First-principles data

tetragonal Be2SnSiAs4 (I-4, #82); r2SCAN; mean atomic volume: 21 A^3/atom
monoclinic Ca2Pt2In (C2/c, #15); r2SCAN; mean atomic volume: 23 A^3/atom
tetragonal CuHg2BS4 (I-4, #82); HSE06; mean atomic volume: 19 A^3/atom
monoclinic Sc6SiSe5 (C2/m, #12); r2SCAN; mean atomic volume: 21 A^3/atom